First-principles data

With HISS, we obtain for V_Ga near the interface of SiO₂ on polar GaN surfaces (interface 2: N-polar GaN(0001̄) against SiO₂, site 1.2 Å into GaN with 4 N neighbours) (remark: one site in one model; a metastable level in HSE06; the defect moves or rebonds away from this site; includes a wider rearrangement of the stack; not converged with the cell's size; the same calculation in HSE06 missed its lab check) a transition level above valence band of GaN (0/-1) of 2.83 eV and a transition level above valence band of GaN (0/-2) of 2.50 eV.